1. 4H-SiC (P63mc), Ir on Si's site, 4H polytype, charge -2, spin 3/2, on the hexagonal site of Si, about C3v symmetry: PBEsol on HSE06 geometries net spin on all the C atoms 1.25 electrons, net spin on all the Ir atoms 1.02 electrons, net spin on all the Si atoms 0.73 electrons